Simulation summary

Q: What does r2SCAN molecular dynamics give for a primary B recoil in boron nitride (hexagonal BN structure, bonded to 3 N, 192-atom cell at 0 K, at r2SCAN+rVV10's lattice, kicked about 3° off [10-10], 59° from pointing at a bonded neighbour, on a line that passes 0.1 Å from the N atom 2.9 Å ahead, one trajectory after a recoil of 67.5 eV)?
A: The potential energy relative to the perfect crystal at 2.28 fs is 6.80 eV, the potential energy relative to the perfect crystal at 3.28 fs is 9.13 eV, the potential energy relative to the perfect crystal at 4.67 fs is 14.04 eV, the potential energy relative to the perfect crystal at 6.87 fs is 42.17 eV, the potential energy relative to the perfect crystal at 10.38 fs is 32.30 eV and the potential energy relative to the perfect crystal at 15.36 fs is 33.84 eV.

Task: estimate the LAK ΔSCF on r2SCAN geometries result for an O atom (neighbours Ga at 1.84 Å (which has 4 O), Zn at 1.95 Å (4 O), In at 2.04 Å (5 O); 2.58 Å from the defect) at interstitial H (charge -1; as H on metal; nearest metals Zn at 1.7 Å, Ga at 1.7 Å, Zn at 2.6 Å, Ga at 3.2 Å and In at 3.3 Å) in a-InGaZnO (In:Ga:Zn = 1:1:2) (remark: not checked against measurements; a learned potential made the glass; usually not the lowest form at this charge; includes a lasting rearrangement of the glass; without the cell's charged background, about 0.2 eV higher per unit of positive charge).
Answer: core-electron binding energy shift ΔCEBE of O 1s from the O mean in the defect-free film -0.85 eV

Task: estimate the r2SCAN+rVV10 result for a cluster of 6 Re atoms on a MoTe2 monolayer (lowest form found, unreacted with the surface) (remark: this method missed its lab check; rests on an intact structure that is metastable against reacting with the surface).
Answer: energy per metal atom referenced to the bulk phase of the metal 3.18 eV, binding energy per atom relative to free atoms (positive = bound) 4.78 eV, energy cost of dividing into two surface-bound clusters with 4 and 2 atoms 6.76 eV and energy cost of dividing into two surface-bound clusters with 3 and 3 atoms 7.55 eV

Q: What does r2SCAN+rVV10 on rescaled rev-vdW-DF2 geometries give for Ru(10-10) with one Ru atom 0.7 Å below the surface replaced by H (H sits at the side of the vacancy, whose formation is included) (remark: the same calculation in rev-vdW-DF2 missed its lab check on pure metals)?
A: The energy to substitute H for Ru, with H from ½ H2(g) and Ru returned to Ru(s) is 1.11 eV and the seg. energy (ref. like site at depth 4.6 Å, negative favors this site) is -1.45 eV.